formula  symmetry  system  theory  remark  result
β-trisilicon tetranitride  -  Mg_Si-Ti_Si associate, net spin 0 μB at charge 0 and 1 μB at charge -1, in a metastable form at charge -1  hybrid DFT (HSE06)  such energies were too low in their lab check  vertical emission energy if radiative (electron capture at charge 0) 1.55 eV; vertical photoionization energy (hole release from charge 0) 4.22 eV
wurtzite AlN  P63mc  S on N's site next to a vacancy of Al, net spin 1 μB at charge -1 and 0 μB at charge -2  hybrid DFT (HSE06)  such energies were too low in their lab check  vertical emission energy if radiative (electron capture at charge -1) 2.31 eV; vertical photoionization energy (electron release from charge -2) 3.86 eV; vertical emission energy if radiative (hole capture at charge -2) 1.74 eV; vertical photoionization energy (hole release from charge -1) 3.29 eV
monoclinic hafnium(IV) oxide  -  In_Hf-H_i associate, net spin 0 μB at charge 0 and 1 μB at charge -1  hybrid DFT (HSE06)  one charge is never the lowest (negative U); the host also self-traps holes; such energies were too low in their lab check  vertical emission energy if radiative (hole capture at charge -1) 4.60 eV
4H-carborundum  -  point defect Ru_i, net spin 1 μB at charge -1 and 0 μB at charge -2  DD-r²SCAN  such values missed their lab check  vertical emission energy if radiative (electron capture at charge -1) 0.28 eV; vertical photoionization energy (electron release from charge -2) 1.40 eV; vertical emission energy if radiative (hole capture at charge -2) 2.10 eV; vertical photoionization energy (hole release from charge -1) 3.23 eV
cubic Y2O3  Ia-3  Zr on Y's site, on the Y site with 6 O neighbours at a mean 2.28 Å, net spin 1 μB at charge 0 and 0 μB at charge -1, in a metastable form at charge 0  DFT (r2SCAN)  the host also self-traps holes; such energies were too low in their lab check  vertical emission energy if radiative (hole capture at charge -1) 3.48 eV
HfZrO4  Pc  S on O's site, on the O site with 2 Hf + 2 Zr neighbours at a mean 2.19 Å, net spin 0 μB at charge +6 and 1 μB at charge +5  DFT (r2SCAN)  it has rearranged away from the named sites; one charge is never the lowest (negative U); an unsure charge correction; a lower structure may be missing; such energies were too low in their lab check  vertical emission energy if radiative (electron capture at charge +6) 0.88 eV
β-gallium sesquioxide  #12  Li_Ga-V_O associate, on the O site with 3 Ga neighbours at a mean 1.91 Å and the Ga site with 6 O neighbours at a mean 2.00 Å, net spin 1 μB at charge -1 and 0 μB at charge -2, in a metastable form at charge -2  DD-r²SCAN  one charge is never the lowest (negative U); the host also self-traps holes; such values missed their lab check  vertical emission energy if radiative (hole capture at charge -2) 2.32 eV
monoclinic zirconium(IV) oxide  -  point defect Tc_Zr, net spin 2 μB at charge +1 and 3 μB at charge 0  HISS  such values missed their lab check  vertical emission energy if radiative (electron capture at charge +1) 2.27 eV; vertical photoionization energy (electron release from charge 0) 5.39 eV
rutile titanium(IV) oxide  -  point defect Hg_Ti, net spin 0 μB at charge 0 and 1 μB at charge -1, in a metastable form at charge 0  HISS  one charge is never the lowest (negative U); depends on the cell's size; the host also self-traps holes; such values missed their lab check  vertical emission energy if radiative (hole capture at charge -1) 0.11 eV; vertical photoionization energy (hole release from charge 0) 2.39 eV
magnesium monoxide (MgO)  -  point defect Fe_Mg, net spin 4 μB at charge +2 and 5 μB at charge +1  HISS  such values missed their lab check  vertical emission energy if radiative (electron capture at charge +2) 5.79 eV; vertical photoionization energy (hole release from charge +2) 2.02 eV
corundum (aluminum(III) oxide)  -  N_O-V_O associate, net spin 1 μB at charge +2 and 0 μB at charge +1, in a metastable form at charge +1  DD-r²SCAN  such values missed their lab check  vertical emission energy if radiative (electron capture at charge +2) 5.28 eV; vertical photoionization energy (electron release from charge +1) 8.61 eV; vertical emission energy if radiative (hole capture at charge +1) 1.54 eV; vertical photoionization energy (hole release from charge +2) 4.87 eV
alpha-quartz silicon(IV) oxide  -  B_Si-Ge_Si associate, net spin 1 μB at charge -2 and 0 μB at charge -3, in a metastable form at charge -2  DD-r²SCAN  it has rearranged away from the named sites; one charge is never the lowest (negative U); the pair isn't bound at some charges; an unsure charge correction; such values missed their lab check  vertical emission energy if radiative (electron capture at charge -2) 1.84 eV; vertical photoionization energy (electron release from charge -3) 4.91 eV; vertical emission energy if radiative (hole capture at charge -3) 5.67 eV; vertical photoionization energy (hole release from charge -2) 8.74 eV
indium gallium zinc oxide (InGaZnO4)  #10  Mg_Zn-V_In associate, with its cations ordered, on the In site with 6 O neighbours at a mean 2.19 Å, net spin 2 μB at charge -1 and 1 μB at charge -2  HISS  the same atoms are lower as another defect; such values missed their lab check  vertical emission energy if radiative (electron capture at charge -1) 0.82 eV; vertical photoionization energy (electron release from charge -2) 3.46 eV; vertical emission energy if radiative (hole capture at charge -2) 0.58 eV; vertical photoionization energy (hole release from charge -1) 3.23 eV
diamond cubic Si  Fd-3m  Pt on Si's site next to Sb on Si's site, net spin 0 μB at charge +1 and 1 μB at charge 0  DFT (r2SCAN)  such energies were too low in their lab check  vertical emission energy if radiative (electron capture at charge +1) 0.30 eV; vertical photoionization energy (electron release from charge 0) 0.51 eV; vertical emission energy if radiative (hole capture at charge 0) 0.27 eV; vertical photoionization energy (hole release from charge +1) 0.47 eV